At the r2SCAN+rVV10 level, CsCl-type YbPd shows a modulus of the electron spin polarization P(EF) of 1 %.